DFT results

trigonal Sb$_4$Se$_7$Sn [P$\bar{3}$m1] was studied in BEEF-vdW, where its shear modulus (Hill average) equals 11.47 GPa, its Young's modulus (Hill average) equals 27.83 GPa, its elastic constant C11 equals 67.95 GPa, its elastic constant C12 equals 18.08 GPa and its elastic constant C13 equals 5.82 GPa.

orthorhombic HfNTa$_2$ [Cmc2$_1$] was studied in MACE-MPA-0 (machine-learned potential) (remark: doubtful: it relaxed to a cell whose proportions differ from the given one's by over 8%), where its shear modulus (Hill average) equals 73.59 GPa, its Young's modulus (Hill average) equals 198.6 GPa, its Poisson's ratio (Hill average) equals 0.350, its longitudinal speed of sound in a polycrystal equals 4.651 km/s, its transverse speed of sound in a polycrystal equals 2.237 km/s and its elastic Debye temperature equals 299.3 K.

Within MACE-MPA-0 (machine-learned potential), tetragonal O$_2$Pr$_2$Zr [I4/mmm] is found to have a shear modulus (Hill average) of 16.93 GPa, a Young's modulus (Hill average) of 46.66 GPa, an elastic constant C11 of 86.46 GPa, an elastic constant C12 of 69.31 GPa, an elastic constant C13 of 53.28 GPa and an elastic constant C33 of 66.85 GPa.

hexagonal HgMgTe$_2$ [P6$_3$mc] was studied in PBEsol, where its shear modulus (Hill average) equals 12.27 GPa, its Young's modulus (Hill average) equals 33.30 GPa, its elastic constant C11 equals 58.43 GPa, its elastic constant C12 equals 33.75 GPa and its elastic constant C13 equals 26.27 GPa.

Ga4B2As5Sb [P3m1] was studied in PBEsol, where its shear modulus (Hill average) equals 47.20 GPa, its Young's modulus (Hill average) equals 117.5 GPa, its elastic constant C11 equals 140.0 GPa, its elastic constant C12 equals 43.20 GPa, its elastic constant C13 equals 36.98 GPa and its elastic constant C33 equals 180.6 GPa.

Within PET-OMat-S (machine-learned potential), trigonal Cr$_6$O [P$\bar{3}$1m] is found to have a shear modulus (Hill average) of 22.75 GPa, a Young's modulus (Hill average) of 59.08 GPa, an elastic constant C11 of 76.03 GPa, an elastic constant C12 of 41.01 GPa, an elastic constant C13 of 25.00 GPa and an elastic constant C33 of 106.3 GPa.

BaSrPb [P4/nmm] was studied in N12, where its shear modulus (Hill average) equals 10.20 GPa, its Young's modulus (Hill average) equals 26.04 GPa, its elastic constant C11 equals 32.20 GPa, its elastic constant C12 equals 9.23 GPa, its elastic constant C13 equals 14.28 GPa and its elastic constant C33 equals 35.76 GPa.

Within PET-OMat-S (machine-learned potential), rhombohedral Cu$_2$Li$_2$Pd [R$\bar{3}$m] (with the lattice vectors of PdCu$_2$Zn$_2$) is found to have a shear modulus (Hill average) of 17.65 GPa, a Young's modulus (Hill average) of 47.61 GPa, an elastic constant C11 of 105.9 GPa, an elastic constant C12 of 34.33 GPa, an elastic constant C13 of 21.29 GPa and an elastic constant C33 of 106.6 GPa.

tetragonal Fe$_5$MnNi$_2$ [P4$_2$/mmc] was studied in MEAM (force field), where its shear modulus (Hill average) equals 59.61 GPa, its Young's modulus (Hill average) equals 159.7 GPa, its highest zone-centre vibration of the computed cell equals 283.2 cm⁻¹, its energy relative to the I4/mmm order equals 10.36 meV/atom and its Poisson's ratio (Hill average) equals 0.340.

Within PET-OMat-S (machine-learned potential), CoNiAl2 [I4/mmm] is found to have a shear modulus (Hill average) of 67.68 GPa, a Young's modulus (Hill average) of 178.2 GPa, an elastic constant C11 of 287.8 GPa, an elastic constant C12 of 49.73 GPa, an elastic constant C13 of 149.2 GPa and an elastic constant C33 of 188.1 GPa.

orthorhombic Co$_3$FeNi$_2$ [Cmmm] was studied in SevenNet-0 (machine-learned potential), where its shear modulus (Hill average) equals 52.87 GPa, its Young's modulus (Hill average) equals 141.2 GPa, its Poisson's ratio (Hill average) equals 0.335, its longitudinal speed of sound in a polycrystal equals 4.899 km/s, its transverse speed of sound in a polycrystal equals 2.440 km/s and its elastic Debye temperature equals 367.5 K.

Within PET-MAD-S 1.6 (machine-learned potential), tetragonal HfScSn [P4/nmm] is found to have a shear modulus (Hill average) of 47.10 GPa, a Young's modulus (Hill average) of 117.5 GPa, an elastic constant C11 of 121.1 GPa, an elastic constant C12 of 66.41 GPa, an elastic constant C13 of 39.50 GPa and an elastic constant C33 of 164.6 GPa.

Within PET-OMAD-S (machine-learned potential), Zn5HgS6 [P1] is found to have a shear modulus (Hill average) of 32.96 GPa, a Young's modulus (Hill average) of 86.76 GPa, a Poisson's ratio (Hill average) of 0.316, a longitudinal speed of sound in a polycrystal of 4.721 km/s, a transverse speed of sound in a polycrystal of 2.449 km/s and an elastic Debye temperature of 310.7 K.

FeCo2S4 [C2/m] was studied in SevenNet-l3i5 (machine-learned potential), where its shear modulus (Hill average) equals 36.79 GPa, its Young's modulus (Hill average) equals 93.66 GPa, its Poisson's ratio (Hill average) equals 0.273, its longitudinal speed of sound in a polycrystal equals 4.776 km/s, its transverse speed of sound in a polycrystal equals 2.670 km/s and its elastic Debye temperature equals 368.2 K.

Within MACE-MPA-0 (machine-learned potential), rhombohedral Cd$_3$MgSe$_3$Te [R3m] is found to have a shear modulus (Hill average) of 13.79 GPa, a Young's modulus (Hill average) of 36.95 GPa, an elastic constant C11 of 62.04 GPa, an elastic constant C12 of 29.73 GPa, an elastic constant C13 of 24.58 GPa and an elastic constant C33 of 64.29 GPa.

Within SevenNet-l3i5+D3(BJ) (machine-learned potential), rhombohedral NaO$_6$ScTi$_2$ [R3] is found to have a shear modulus (Hill average) of 51.67 GPa, a Young's modulus (Hill average) of 137.6 GPa, an elastic constant C11 of 263.2 GPa, an elastic constant C12 of 124.6 GPa, an elastic constant C13 of 73.77 GPa and an elastic constant C33 of 189.0 GPa.

Within MACE-MPA-0 (machine-learned potential), MnNiZn6 [Fm-3m] (remark: not the ground state) is found to have a shear modulus (Hill average) of 42.49 GPa, a Young's modulus (Hill average) of 111.7 GPa, an elastic constant C11 of 131.2 GPa, an elastic constant C12 of 84.73 GPa, an elastic constant C44 of 63.56 GPa and a Poisson's ratio (Hill average) of 0.314.

Within PET-MAD-S 1.6 (machine-learned potential), La2GaTe [Cmcm] is found to have a shear modulus (Hill average) of 21.58 GPa, a Young's modulus (Hill average) of 56.60 GPa, a Poisson's ratio (Hill average) of 0.311, a longitudinal speed of sound in a polycrystal of 3.536 km/s, a transverse speed of sound in a polycrystal of 1.850 km/s and an elastic Debye temperature of 195.5 K.

tetragonal GaPd$_5$Sn [P4/mmm] was studied in PET-OMAD-S (machine-learned potential), where its shear modulus (Hill average) equals 55.79 GPa, its Young's modulus (Hill average) equals 149.7 GPa, its elastic constant C11 equals 215.9 GPa, its elastic constant C12 equals 119.8 GPa, its elastic constant C13 equals 135.0 GPa and its elastic constant C33 equals 203.6 GPa.

Within SevenNet-0 (machine-learned potential), cubic La$_2$S$_7$Zr$_2$ [Fd$\bar{3}$m] is found to have a shear modulus (Hill average) of 24.09 GPa, a Young's modulus (Hill average) of 65.18 GPa, an elastic constant C11 of 114.8 GPa, an elastic constant C12 of 53.27 GPa, an elastic constant C44 of 20.44 GPa and a Poisson's ratio (Hill average) of 0.353.

Within GFN1-xTB (tight binding), rhombohedral Al$_3$As$_6$Ga$_2$In [R3] is found to have a shear modulus (Hill average) of 24.10 GPa, a Young's modulus (Hill average) of 63.95 GPa, an elastic constant C11 of 98.03 GPa, an elastic constant C12 of 50.19 GPa, an elastic constant C13 of 34.85 GPa and an elastic constant C33 of 117.8 GPa.

Within r2SCAN+rVV10, trigonal Pt$_4$SSe$_9$Ti [P3m1] is found to have a shear modulus (Hill average) of 26.69 GPa, a Young's modulus (Hill average) of 66.23 GPa, an elastic constant C11 of 158.3 GPa, an elastic constant C12 of 51.09 GPa, an elastic constant C13 of 25.60 GPa and an elastic constant C33 of 24.57 GPa.

trigonal Mg$_4$STe$_3$ [P3m1] was studied in PBEsol, where its shear modulus (Hill average) equals 11.85 GPa, its Young's modulus (Hill average) equals 32.29 GPa, its elastic constant C11 equals 56.26 GPa, its elastic constant C12 equals 32.11 GPa and its elastic constant C13 equals 29.06 GPa.

tetragonal BeO$_2$Zn [I$\bar{4}$2d] was studied in PBEsol, where its shear modulus (Hill average) equals 83.50 GPa, its Young's modulus (Hill average) equals 216.5 GPa, its elastic constant C11 equals 265.6 GPa, its elastic constant C12 equals 146.5 GPa and its elastic constant C13 equals 143.7 GPa.

tetragonal AlMo$_2$TaW$_2$ [I4/mmm] was studied in EAM (force field), where its shear modulus (Hill average) equals 88.89 GPa, its Young's modulus (Hill average) equals 235.3 GPa, its elastic constant C11 equals 345.9 GPa, its elastic constant C12 equals 150.0 GPa, its elastic constant C13 equals 168.1 GPa and its elastic constant C33 equals 332.3 GPa.

tetragonal BiTeY [P4/nmm] was studied in PET-OMat-S (machine-learned potential), where its shear modulus (Hill average) equals 26.32 GPa, its Young's modulus (Hill average) equals 67.52 GPa, its elastic constant C11 equals 89.24 GPa, its elastic constant C12 equals 56.06 GPa, its elastic constant C13 equals 24.32 GPa and its elastic constant C33 equals 84.23 GPa.

Within PBEsol, cubic GeMnRhZr [F$\bar{4}$3m] is found to have a shear modulus (Hill average) of 81.31 GPa, a Young's modulus (Hill average) of 215.4 GPa, an elastic constant C11 of 329.3 GPa, an elastic constant C12 of 142.0 GPa and an elastic constant C44 of 73.97 GPa.

orthorhombic Al$_4$IrNi$_2$Ru [Pmm2] was studied in PET-OMat-S (machine-learned potential), where its shear modulus (Hill average) equals 69.41 GPa, its Young's modulus (Hill average) equals 184.8 GPa, its Poisson's ratio (Hill average) equals 0.332, its longitudinal speed of sound in a polycrystal equals 5.741 km/s, its transverse speed of sound in a polycrystal equals 2.882 km/s and its elastic Debye temperature equals 410.6 K.

Within SevenNet-0 (machine-learned potential), tetragonal Cs$_2$F$_4$Mn [I4/mmm] is found to have a shear modulus (Hill average) of 14.86 GPa, a Young's modulus (Hill average) of 38.17 GPa, an elastic constant C11 of 54.43 GPa, an elastic constant C12 of 20.44 GPa, an elastic constant C13 of 18.12 GPa and an elastic constant C33 of 44.82 GPa.

tetragonal CdNi$_2$Ta [P4/mmm] was studied in PET-OMat-S (machine-learned potential), where its shear modulus (Hill average) equals 49.79 GPa, its Young's modulus (Hill average) equals 132.5 GPa, its elastic constant C11 equals 180.5 GPa, its elastic constant C12 equals 136.9 GPa, its elastic constant C13 equals 89.05 GPa and its elastic constant C33 equals 189.6 GPa.

tetragonal GeSi$_4$ [I4$_1$/amd] was studied in PBEsol, where its shear modulus (Hill average) equals 59.72 GPa, its Young's modulus (Hill average) equals 146.4 GPa, its elastic constant C11 equals 176.4 GPa, its elastic constant C12 equals 31.95 GPa and its elastic constant C13 equals 58.49 GPa. Experimentally, Si0.8Ge0.2 (alloy, Fd-3m) has a Young's modulus of 141 GPa (polycrystal, n-type, ball milled, spark plasma sintered, nanoindentation).

trigonal BeNa$_2$P$_2$Sn [P3m1] (with the lattice vectors of Na$_2$BeGeP$_2$) was studied in N12, where its shear modulus (Hill average) equals 27.73 GPa, its Young's modulus (Hill average) equals 71.85 GPa, its elastic constant C11 equals 154.3 GPa, its elastic constant C12 equals 42.66 GPa and its elastic constant C13 equals 21.79 GPa.